{"formula": "hexagonal Ba₂Ga₃Ge", "sg": "No. 191", "xc": "MACE-MPA-0 (machine-learned potential)", "elastic-constant Debye temperature TD [K]": 235.9}